Calculated properties

W_Ga with an additional F near the a-SiO₂/a-InGaZnO₄ interface, model 2 (2.5 Å into the amorphous InGaZnO4 from interface 1) was studied in HISS (remark: one site in one model; shallow levels aren't counted; includes a wider rearrangement of the stack), where its most stable defect charge state with the Fermi energy at the amorphous InGaZnO₄ valence-band edge equals 2 e and its q(E_F = E_CBM), a-InGaZnO₄ equals 1 e.
Within HISS, N substituting for O, with F added, near the a-Al₂O₃/a-InGaZnO₄ interface (2.5 Å into the amorphous InGaZnO4 from interface 1) (remark: one site in one model; shallow levels aren't counted; includes a wider rearrangement of the stack) is found to have a most stable defect charge state with the Fermi energy at the amorphous InGaZnO₄ valence-band edge of 2 e and a q(E_F = E_CBM), a-InGaZnO₄ of -2 e.